Calculated properties

## cuprite (Cu₂O), H interstitial neighboring Cl replacing O (Hᵢ–Cl_O), charge 0, atom: Cl with 5 Cu at 2.19 to 2.77 Å, part of the defect
HSE06 ΔSCF on r2SCAN geometries results
remark: such values missed their lab check, which had only other elements
core-level Cl 2p binding-energy shift (relative to Cl on O's site at charge +1): -3.53 eV

## α-Al2O3 in R-3c, Cl on O's site next to F on O's site, charge -2, atom: Cl with 4 Al at 2.19 to 2.48 Å, 1 F at 2.34 Å and 5 O at 2.69 to 2.71 Å, part of the defect
r2SCAN ΔSCF results
remark: such values missed their lab check, which had only other elements
core-level Cl 2p binding-energy shift (relative to Cl on O's site at charge +1): -2.21 eV
initial-state part of the Cl 2p shift (relative to Cl on O's site at charge +1): -1.96 eV
final-state (screening) part of the Cl 2p shift (relative to Cl on O's site at charge +1): -0.25 eV